LDA gives a (10-10)-oriented surface of FeBC [No. 186] (4.7 Å thin film) (remark: doubtful: it includes the strain energy of another functional's geometry) a γ_surf of 2.19 J m-2.
GGA-PBE gives ZnSc2N2F2 [No. 216] a V/N of 13.4 A^3/atom.
GGA-PBE gives the (001) surface of ScZn2 [I41/amd] (11.8 Å film) an average nearest-neighbor distance ⟨dNN⟩ of 2.730 angstrom, a distance between the top and bottom atomic planes of the slab of 9.629 angstrom and a minimum interatomic distance of 2.650 angstrom.
PET-OMat-S (machine-learned potential) gives ordered Si0.125Ge0.875 [No. 215] a V/N of 23.4 A^3/atom.